With DFT-r2SCAN, we obtain for BaCo<sub>2</sub>P<sub>2</sub> [I4/mmm] an average volume per atom of 17.9 Å³/atom.